{"formula": "SiSe₂", "sg": "No. 205", "xc": "DFT-LDA", "remark": "doubtful: it includes the strain energy of another functional's geometry", "energy relative to the I-42d structure [meV/atom]": 329.9}